## tetragonal Mo₂RhAl in P4/mmm, tetragonal
r2SCAN results
bulk elastic modulus: 230 GPa

## hexagonal CaAgAs in P-6m2, hexagonal
PBEsol results
bulk elastic modulus: 60 GPa